First-principles data

When Al6Re (Cmcm) (0.2 at.% excess Al) is calculated with RPBE + dilute-defect thermodynamics (remark: the same calculation in r2SCAN missed its lab check on diffusion in compounds; a lower path may exist), the apparent activation energy of a-axis diffusion by the Re interstitial mechanism at 300 °C, including defect formation and migration is 4.88 eV.